[HSE06] PdAlPaO6 (space group P312): calculated smallest direct band-gap energy E_g,dir = 3.36 eV, calculated band gap with SOC = 3.35 eV, calculated spin-orbit-corrected direct band-gap energy = 3.35 eV
[r²SCAN+U] Fe9Ga7O24 (space group P1): formation energy relative to the convex hull = 18 meV/atom, ρ = 5.43 g/cm³
[r2SCAN] Y5In3S (space group P63/mcm): Drude plasma frequency = 1.86 eV, root mean square (RMS) electron velocity on the Fermi surface = 2.37 ×10⁵ m/s, ρ_0 × λ = 36.8 ×10⁻¹⁶ Ω m², smallest principal plasma frequency = 1.58 eV, largest principal plasma frequency = 2.34 eV, ρλ product along the best axis = 23.6 ×10⁻¹⁶ Ω m²
[r2SCAN] Sc5Zn2Bi (space group I4/mcm): hyperbolic bandwidth = 0.00 eV, interband ε_2 averaged over 800–2500 nm = 38
[r2SCAN] ScCuZn2 (space group F-43m): Cu–Zn nearest-neighbor distance = 2.69 Å, Sc–Cu nearest-neighbor distance = 2.69 Å, Sc–Zn nearest-neighbor distance = 2.69 Å
[r2SCAN] Mg2Pd2Au (space group C2/m): Pd 4d orbital occupancy per atom = 9.6, mean energy of the filled palladium 4d states measured from the Fermi level = -2.67 eV, Au 5d orbital occupancy per atom = 9.8, mean energy of the filled gold 5d states measured from the Fermi level = -4.90 eV
[r²SCAN+rVV10 shifted to the HSE06 gap] In4Br7 (space group C2/c): direct absorption onset at α = 1 μm⁻¹ = 2.94 eV, calculated offset of the absorption onset above the band gap = 0.11 eV, direct absorption onset at α = 10 μm⁻¹ = 3.81 eV, direct optical absorption coefficient α at λ = 589 nm = 0.00 per μm, ideal solar cell efficiency η (thickness L = 0.5 μm, direct absorption) = 5.0 %
[r2SCAN] LiBaLaS3 (space group Pnma): modulus of the barium nuclear quadrupole coupling e²Qq/h = 14.7 MHz, highest Ba NQR frequency = 7.35 MHz, electric field gradient V_zz at La = -3.01 ×10²¹ V/m², η of the EFG at La = 0.12, modulus of the lanthanum nuclear quadrupole coupling e²Qq/h = 15.0 MHz, highest La NQR frequency = 3.21 MHz
[r2SCAN] Pd5S2 (space group C2/c): 4d-projected local density of states at the Fermi level per eV per palladium atom = 0.46, 3p-projected local density of states at the Fermi level per eV per sulfur atom = 0.52
[r2SCAN] Pd8GeSb2 (space group C2/m): volume = 16.4 Å3/atom
[r²SCAN+U] Na3V3O8 (space group C2/m): V 3d orbital occupancy per atom = 3.0, occupied V 3d band centre relative to the VBM = -4.02 eV, O 2p orbital occupancy per atom = 4.9, occupied O 2p band centre relative to the VBM = -3.71 eV
[r2SCAN] WMnB (space group Pmma): d ln M/d ln V = 3.42, bulk modulus (K) = 272 GPa
[r2SCAN] Ca3Ga2 (space group Immm): electric field gradient V_zz at Ga = 7.75 ×10²¹ V/m², η of the EFG at Ga = 0.51, modulus of the gallium nuclear quadrupole coupling e²Qq/h = 32.0 MHz, highest Ga NQR frequency = 16.7 MHz
[r²SCAN+U] Mn3OF5 (space group C2/m): compression modulus = 101 GPa
[r2SCAN] Ba3Ga2Al3 (space group Cmcm): interband part of Im ε(ω) at a photon energy of 3 eV = 13, interband part of Im ε(ω) at a photon energy of 5 eV = 5.2
[HSE06] Tl4PbU3O12 (space group Im-3m): calculated band gap = 3.21 eV
[r²SCAN+rVV10] Cs3KSe2 (space group P-4m2): E_f = -1.27 eV/atom
[r²SCAN+rVV10] Rb2PtPo2 (space group Immm): density of states effective mass for electrons = 1.5 m_0, electron effective density of states (Nc) at 300 K = 4.5e+19 per cm³, energy separation between the two lowest conduction bands = 2.24 eV, effective hole mass = 0.88 m_0, density of states effective mass of holes = 3.5 m_0, valence-band effective DOS at 300 K = 1.7e+20 per cm³
[r2SCAN] KOH·H2O (space group P21/c): O–H nearest-neighbor distance = 0.97 Å, K–O nearest-neighbor distance = 2.77 Å
[r2SCAN] YZr2Ni (space group P4mm): 4d-projected local density of states at the Fermi level per eV per yttrium atom = 0.79, 4d-projected local density of states at the Fermi level per eV per zirconium atom = 0.62, 3d-projected local density of states at the Fermi level per eV per nickel atom = 0.34
[r²SCAN+rVV10] Rb2NaMgBr5 (space group Cmc21): Rb 4p orbital occupancy per atom = 6.0, occupied Rb 4p band centre relative to the VBM = -9.06 eV, Br 4p orbital occupancy per atom = 5.7, occupied Br 4p band centre relative to the VBM = -1.11 eV
[r²SCAN+rVV10] K2ZrAs2 (space group Ibam): effective electron mass in the c direction = 1.2 m_0, effective mass of electrons along the crystallographic b axis = 2.1 m_0, effective electron mass in the a direction = 3.2 m_0
[r2SCAN] Ni2Pt (space group P-1): E_f = -0.08 eV/atom
[r²SCAN+rVV10 shifted to the HSE06 gap] Fr2Rb3H5 (space group C2/m): refractive index at 589 nm nearly normal to the ab plane = 1.75, RI at 589 nm (vibration direction 4° from a) = 1.76, index of refraction along b at a wavelength of 589 nm = 1.77